DFT results

Compound  Symmetry  System  Functional  Remark  Defect formation energy [eV]
InAl2BP4  Pm  In_B (q = 0), 32-site supercell, all Δμ = 0 relative to the elemental phases  r2SCAN+SOC  doubtful: it includes the strain energy of another functional's geometry  -1.7
Zr2FeNi9  P4/mmm  Va_Fe (q = 0), 48-site supercell, all Δμ = 0 relative to the elemental phases  r2SCAN+rVV10  doubtful: it includes the strain energy of another functional's geometry  2.1